According to DFT-r2SCAN, a neutral boron-on-sulfur antisite (BS) (site 3 of 5) in B2 S5 Sr2 (P1) (simulation box of 36 atoms) has a total spin magnetic moment of the cell of 1 μB and a largest atomic spin magnetic moment of 0.129 μB.
At the r²SCAN+D3(BJ) level, oxygen at the fluorine position (OF) (site 2 of 3) in Cs1 F7 Y2 (Cmmm) (substituted fraction x = 1/21) shows a total spin magnetic moment of the cell of 1 μB and a largest atomic spin magnetic moment of 0.897 μB.
At the DFT-PBEsol level, iron at the germanium position (FeGe) in alpha-GeTe (6.25% Fe doping) shows a total spin magnetic moment of the cell of 4 μB and a largest atomic spin magnetic moment of 3.083 μB.
At the DFT (LDA) level, gallium at the tin position (GaSn) in Cd2 O6 Si1 Sn1 (R3) (substituted fraction x = 1/4) shows a total spin magnetic moment of the cell of 1 μB and a largest atomic spin magnetic moment of 0.094 μB.
According to TM, iron at the vanadium position ($\mathrm{Fe_{V}}$) in F2 O1 V1 (Cc) (substituted fraction x = 1/8) has a total spin magnetic moment of the cell of 11 μB and a largest atomic spin magnetic moment of 4.015 μB.
At the DFT-HSE06 level, a neutral zinc-on-nickel antisite (ZnNi) (next to 10 Ni and 2 Zn) in Ni7 Zn1 (Fm$\bar{3}$m) (simulation box of 32 atoms) (remark: doubtful: the cells may be in different spin or electronic states, so their differences needn't come from the stated change) shows a total spin magnetic moment of the cell of 18.48 μB and a largest atomic spin magnetic moment of 0.978 μB.
According to DFT-PBEsol, Ag1 Cl6 Cr1 Rb2 (P1) has a total spin magnetic moment of the cell of 9 μB and a largest atomic spin magnetic moment of 2.768 μB.
According to DFT-r2SCAN, carbon at the phosphorus position (CP) in Li5 P1 S1 (P4/mmm) (substituted fraction x = 1/8) has a total spin magnetic moment of the cell of 1 μB and a largest atomic spin magnetic moment of 0.485 μB.
At the DFT-r2SCAN level, cobalt at the iron position (CoFe) in calcite-type FeBO$_{3}$ (substituted fraction x = 1/8) shows a total spin magnetic moment of the cell of 0.998 μB and a largest atomic spin magnetic moment of 4.105 μB.
According to SCAN+rVV10, a neutral Ge-on-S antisite (next to 1 Cr, 1 Cu and 2 Ge) in CuCrGeS4 (C2/m) (28-atom cell) (remark: doubtful: the moment doesn't fit the electron count, so bands are partly filled on this k-mesh) has a total spin magnetic moment of the cell of 1.221 μB and a largest atomic spin magnetic moment of 3.023 μB.
At the DFT-PBEsol level, a neutral Y vacancy in Y2ZrO5 (C2/c) (32-atom cell) shows a total spin magnetic moment of the cell of 3 μB and a largest atomic spin magnetic moment of 0.808 μB.
According to DD-r²SCANH, La substituting for Ca in Cs2Ca2PAs (P4mm) (1 in 8) (remark: doubtful) has a total spin magnetic moment of the cell of 0.250 μB and a largest atomic spin magnetic moment of 0.044 μB.
According to DFT (LDA), antimony at the sulfur position (SbS) (next to 1 In, 2 Mg and 1 Sc) in In1 Mg1 S4 Sc1 (Imma) (substituted fraction x = 1/16) (remark: doubtful) has a total spin magnetic moment of the cell of 0.088 μB and a largest atomic spin magnetic moment of 0.024 μB.
According to DFT-PBEsol, lead at the indium position (PbIn) (4-fold site) in a sheet of In2 S4 Zn1 (substituted fraction x = 1/8) (remark: doubtful: the moment doesn't fit the electron count, so bands are partly filled on this k-mesh) has a total spin magnetic moment of the cell of 0.555 μB and a largest atomic spin magnetic moment of 0.061 μB.
According to DFT-PBEsol, a neutral oxygen monovacancy (VO) (site 3 of 3) in Ca1 Mo1 O5 Si1 (C2/c) (simulation box of 32 atoms) (remark: doubtful: the moment doesn't fit the electron count, so bands are partly filled on this k-mesh) has a total spin magnetic moment of the cell of 6.667 μB and a largest atomic spin magnetic moment of 0.951 μB.
At the r²SCAN+D3(BJ)-ATM level, tin at the indium position (SnIn) (site 4 of 8) in ordered InP$_{0.75}$As$_{0.25}$ (P3m1) (substituted fraction x = 1/24) (remark: doubtful) shows a total spin magnetic moment of the cell of 0.470 μB and a largest atomic spin magnetic moment of 0.068 μB.
At the DFT-PBEsol level, Cd substituting for Ti in BaTiO3 (Amm2) (8.33% Cd) (remark: doubtful: the moment doesn't fit the electron count, so bands are partly filled on this k-mesh) shows a total spin magnetic moment of the cell of 1.474 μB and a largest atomic spin magnetic moment of 0.068 μB.
At the GAM level, Fe substituting for Mg in Mg2AgAlS4 (I-42m) (1 in 16) shows a total spin magnetic moment of the cell of 4 μB and a largest atomic spin magnetic moment of 3.437 μB.
At the DFT (LDA) level, iodine at the sulfur position (IS) (site 2 of 3) in Ag3 P1 S4 (Pmn2$_{1}$) (substituted fraction x = 1/16) shows a total spin magnetic moment of the cell of 0.960 μB and a largest atomic spin magnetic moment of 0.167 μB.
According to DFT (LDA), Zn substituting for Ga in K2LiGaF6 (Fm-3m) (1 in 4) has a total spin magnetic moment of the cell of 1 μB and a largest atomic spin magnetic moment of 0.216 μB.
At the TM level, the neutral vanadium self-interstitial in O6 Ta2 V1 (P$\bar{3}$1m) (simulation box of 27 atoms) (remark: doubtful: the cell isn't fully relaxed) shows a total spin magnetic moment of the cell of 9.854 μB and a largest atomic spin magnetic moment of 2.257 μB.
According to r²SCAN+rVV10, neutral interstitial hydrogen ($\mathrm{H_{i}}$) in Cl6 Li1 Os1 (C2/m) (simulation box of 32 atoms) (remark: doubtful) has a total spin magnetic moment of the cell of 0.285 μB and a largest atomic spin magnetic moment of 1.695 μB.
According to AM05, tin at the antimony position (SnSb) in Ba1 I1 Sb1 Sr1 (R3m) (substituted fraction x = 1/7) has a total spin magnetic moment of the cell of 1 μB and a largest atomic spin magnetic moment of 0.371 μB.
According to DFT-HSE06, cadmium at the manganese position (CdMn) in Mn1 N3 Sr3 (Cmcm) (substituted fraction x = 1/4) has a total spin magnetic moment of the cell of 3 μB and a largest atomic spin magnetic moment of 1.842 μB.